DFT results

formula	space group	theory	modulus of rigidity (Hill average) [GPa]	Hill Young's modulus EH [GPa]	elastic tensor component C11 [GPa]	elastic tensor component C12 [GPa]	elastic tensor component C13 [GPa]	elastic tensor component C33 [GPa]
SiGe	P6̄m2	PET-MAD-S 1.6 (machine-learned potential)	49.24	121.7	148.0	49.96	29.73	175.4
CdZn₆Se₃Te₄	R3m	Stillinger-Weber (force field)	25.50	67.46	108.6	51.01	40.71	93.06